When V_Ga–Te_As in zinc blende GaAs (net spin moment: 2 μB for charge 0, 1 μB for charge -1) is calculated with HSE06 (remark: such energies were too low in their lab check), the vertical emission energy if radiative (electron capture at charge 0) is 0.87 eV and the vertical photoionization energy (hole release from charge 0) is 0.47 eV.